Q: What does rSCAN give for ordered In0.5Ga1.5Sb (P-3m1, no. 164) (remark: doubtful: the cell and its end members may not have kept one structure)?
A: The energy of mixing ΔE_mix (reference states: In2Sb and Ga2Sb, both in space group P63/mmc) is -8.917 meV per atom.